breaking of the Ge-Si bond in a cluster model of SiGe, Ge(OH)3-SiH3, on reaction with OH⁻ in the aqueous phase, 3 added explicit waters, c(etchant) = 1 mol/L, along the associative path; LC-ωPBE-D3(BJ)/SMD//B3LYP-D4 (remark: this method missed its lab check; ωB97M-V's barriers for Ge and SiGe are far above those from measured etch rates); Gibbs energy barrier at 25 °C (largest rise from the reactants or any minimum reached first): 94.6 kJ/mol; log10 of the Eyring rate per bond in s⁻¹ (25 °C, 1 mol/L of etchant): -3.8
the aqueous cleavage of the Si-O bond of SiF2-O in the ring SiF2O(SiH2O) (a cluster model of strained SiO2) by HF2⁻, 3 further explicit waters, etchant at 1 mol/L, associative path; LC-ωPBE-D3(BJ)/SMD//B3LYP-D4 (remark: this method missed its lab check); Gibbs energy barrier at 25 °C (largest rise from the reactants or any minimum reached first): 36.6 kJ/mol; log10 of the Eyring rate per bond in s⁻¹ (25 °C, 1 mol/L of etchant): 6.4
aqueous cleavage of the Ge-O bond of Ge(GeH3)3-OGeH3 (a cluster model of germanium's native oxide) by OH⁻, 3 added explicit waters, c(etchant) = 1 mol/L, along the associative path; r2SCAN-D4/SMD//B3LYP-D4 (remark: this method missed its lab check; rough, as its top isn't a saddle); Gibbs energy barrier at 25 °C (largest rise from the reactants or any minimum reached first): 34.1 kJ/mol; log10 of the Eyring rate per bond in s⁻¹ (25 °C, 1 mol/L of etchant): 6.8
splitting of the SiH(OH)-Si bond by OH⁻ at a (100)-type edge atom of a water-solvated ten-atom silicon cage with dangling bonds saturated by hydrogen, 3 added explicit waters, c(etchant) = 1 mol/L, along the associative path; LC-ωPBE-D3(BJ)/SMD//B3LYP-D4 (remark: this method missed its lab check); Gibbs energy barrier at 25 °C (largest rise from the reactants or any minimum reached first): 59.9 kJ/mol; log10 of the Eyring rate per bond in s⁻¹ (25 °C, 1 mol/L of etchant): 2.3
F⁻ attack on a SiH3-GeH3 cluster representing SiGe with Si–Ge bond rupture in aqueous medium, 3 added explicit waters, c(etchant) = 1 mol/L, along the associative path; ωB97M-V/C-PCM//B3LYP-D4 (remark: this method missed its lab check; ωB97M-V's barriers for Ge and SiGe are far above those from measured etch rates); Gibbs energy barrier at 25 °C (largest rise from the reactants or any minimum reached first): 59.9 kJ/mol; log10 of the Eyring rate per bond in s⁻¹ (25 °C, 1 mol/L of etchant): 2.3
breaking of the Si-O bond in a cluster model of SiO2, Si(OSiH3)(OH)2-OSiH3, on reaction with HF2⁻ in the aqueous phase, 3 added explicit waters, c(etchant) = 1 mol/L, along the associative path; ωB97M-V/C-PCM//B3LYP-D4 (remark: this method missed its lab check); Gibbs energy barrier at 25 °C (largest rise from the reactants or any minimum reached first): 50.9 kJ/mol; log10 of the Eyring rate per bond in s⁻¹ (25 °C, 1 mol/L of etchant): 3.9
aqueous-phase Si–N bond breaking by HF in silicon nitride modeled by the Si(NH2)F2-NHSiH3 cluster, extra explicit waters: 3, etchant: 1 M, mechanism: associative, path: alternative to the lowest found; r2SCAN-D4/SMD//B3LYP-D4 (remark: this method missed its lab check; ωB97M-V's Si-N barriers are far below those from measured etch rates); Gibbs energy barrier at 25 °C (largest rise from the reactants or any minimum reached first): 33.8 kJ/mol
aqueous cleavage of the In-O bond of In(OH)2(H2O)-OSn(OH)3 (a cluster model of an oxide of In, Ga, Zn or Sn, such as IGZO or ITO) by F⁻, 3 added explicit waters, c(etchant) = 1 mol/L, via initial addition of the new group to the metal; ωB97M-V/SMD//B3LYP-D4 (remark: this method missed its lab check; the metal has fewer neighbors than in many solids, so may react far more easily than its film; the metal may hold too few waters; ωB97M-V's barriers on metals are below measured ones; forms with a further bridge, which can be much lower, were left out); Gibbs energy barrier at 25 °C (largest rise from the reactants or any minimum reached first): 34.6 kJ/mol; log10 of the Eyring rate per bond in s⁻¹ (25 °C, 1 mol/L of etchant): 6.7